DFT results

MgCd7O8 (P3m1, no. 156) by SCAN → calculated maximum gap around the Fermi energy 0.421 eV, calculated occupied-unoccupied gap 0.421 eV
lanthanum antimonide (LaSb), film, in (110) orientation,, roughly 15 angstroms thick by hybrid DFT (HSE06) → calculated energy gap 0.00 eV
hexagonal YGaO3 (P63cm, no. 185) by hybrid DFT (HSE06) → a-axis length 6.050 angstrom, lattice parameter c 11.60 angstrom; vs measured: a = 6.065, c = 11.615 Å (hexagonal)
Nb2Fe (I4/mmm), (100) surface, 7.8 Å film by DFT (PBEsol) → surface energy per unit area 2.74 J m-2
NaMn3O6 (C2/m, no. 12), (0 1 0) surface plane, film 4.2 angstroms in thickness by r2SCAN+rVV10 → largest on-site spin moment 2.922 Bohr magnetons
aluminum niobate (AlNbO4) (P2/c, no. 13), (0 0 1) surface plane, film 12.2 angstroms in thickness by hybrid DFT (HSE06) → mean NN distance 1.860 angstrom, slab thickness between the outermost nuclei 11.34 angstrom, separation of the closest pair of atoms 1.803 angstrom
Pb2ZrSnO6 (R3) by MACE-MPA-0 (machine-learned potential) → V/N 14.5 Å³/atom
Nb10PtAu (P-1, no. 2) by BEEF-vdW (remark: doubtful: it includes the strain energy of another functional's geometry) → E_f -0.12 eV/atom
V7Sn (I4/mmm), (100) surface, 10.6 Å film by DFT (r2SCAN) → mean NN distance 2.493 angstrom, slab thickness between the outermost nuclei 9.481 angstrom, separation of the closest pair of atoms 2.397 angstrom
PdAu2In (I-4m2), neutral Au vacancy (site 2 of 2), 32-atom cell by DFT (PBEsol) → electronic density of states near the Fermi level (within about 0.4 eV) 0.347 states/eV per atom
yttrium fluoroselenide (YSeF) (P-6m2, no. 187), As_Se center, As doping level: 5.56% by rMS-RPBEl → net spin magnetization integrated over the cell 0.999 Bohr magnetons, largest on-site spin moment 0.271 Bohr magnetons
arsenic pentasulfide (As2S5) (C2/c, no. 15), I_S center (site 2 of 3), 1 in every 20 substituted by DFT-LDA (remark: doubtful: it includes the strain energy of another functional's geometry) → ΔE_sub 0.22 eV
DyNi4Cd (F-43m, no. 216) by OFR2 (remark: not the ground state) → electronic density of states near the Fermi level (within about 0.4 eV) 1.469 states/eV per atom, spin polarization P close to the Fermi level -46.04 %, largest on-site spin moment 4.635 Bohr magnetons
HCuOF (P21/c, no. 14), neutral Vac_F center, pure-element reservoirs, 32-atom supercell by DFT (r2SCAN) → E_form 3.77 eV
SrMg2F6 (P-31m), (10-11) surface, 13.6 Å film by DFT-LDA → EA 2.45 eV
PdAuCu2In4Sn8 (C2/m, no. 12) by PET-OMat-S (machine-learned potential) → V/N 25.4 Å³/atom